Simulation summary

We ran r2SCAN on CsAmMo₂O₈ (space group No. 49) and found that its atomic volume is 16.7 Å³ per atom.
When Rh₂Sn₃S₃ (space group No. 148) is calculated with r2SCAN, the atomic volume is 20.9 Å³ per atom.
When DyFe₆Ga₆ (space group No. 71) is calculated with r2SCAN, the atomic volume is 14.2 Å³ per atom.
When Ba₂Mg₆PdGa (space group No. 166) is calculated with r2SCAN, the atomic volume is 28.2 Å³ per atom.
We ran r2SCAN+U on TiVO₄ (space group No. 5) and found that its atomic volume is 11.2 Å³ per atom.
When SrMg₉Zn₂ (space group No. 141) is calculated with r2SCAN, the atomic volume is 23.0 Å³ per atom.
We ran r2SCAN on BaZn2F6 (space group C2/m) and found that its atomic volume is 15.9 Å³ per atom.
We ran r2SCAN+U on KCu₂H₃P₂O₈F₂ (space group No. 12) and found that its atomic volume is 11.0 Å³ per atom.
We ran r2SCAN+U on AgV2(PO4)3 (space group R-3c) and found that its atomic volume is 12.5 Å³ per atom.
We ran r2SCAN on Fe₂Co (space group No. 63) and found that its atomic volume is 11.5 Å³ per atom.
We ran r2SCAN+U on NaAgPuI₆ (space group No. 149) and found that its atomic volume is 40.0 Å³ per atom.
We ran r2SCAN on CdPd(CN)6 (space group Fm-3m) and found that its atomic volume is 23.6 Å³ per atom.